## Hf4Zr8C8S5 in Pm
r2SCAN results
calculated band gap: 0.00 eV

## Gd$_3$O(CO$_3$)$_3$(OH) in No. 5
r2SCAN results
calculated band gap: 4.22 eV

## SnSiO$_4$ in No. 141
r2SCAN results
calculated band gap: 3.12 eV

## Zn$_4$B$_6$O$_{12}$Te in No. 217
HSE06 results
calculated band gap: 6.04 eV

## Sr$_4$Ga$_2$O$_6$Te in No. 139
HSE06 results
calculated band gap: 0.88 eV

## PrPaO$_4$ in No. 12
HSE06 results
remark: 4f levels left out
calculated band gap: 4.65 eV

## La8Ni4Br7 in C2/m
r2SCAN results
calculated band gap: 0.00 eV

## Cu$_2$AlO$_4$ in No. 227
r2SCAN results
calculated band gap: 0.00 eV

## CsAsSe$_2$ in No. 15
HSE06 results
calculated band gap: 2.56 eV

## LaBi$_2$CuO$_4$Br$_2$ in No. 119
HSE06 results
calculated band gap: 1.70 eV

## Ca4ScGaAl2O10 in P21/c
PBEsol results
calculated band gap: 2.96 eV

## Y2BeS4 in Pnma
HSE06 results
calculated band gap: 3.44 eV